{"compound": "MnRh2Se4", "space_group": "Fd-3m", "system": "transition: Néel", "method": "r2SCAN+rVV10 fit to orders, Monte Carlo", "T_N from exchange constants fitted to spin-configuration energies [K]": 281}
{"compound": "orthorhombic tungsten tetrachloride", "space_group": "Fdd2", "system": "transition: Néel", "method": "r2SCAN+U+rVV10 fit to orders, Monte Carlo", "T_N from exchange constants fitted to spin-configuration energies [K]": 48}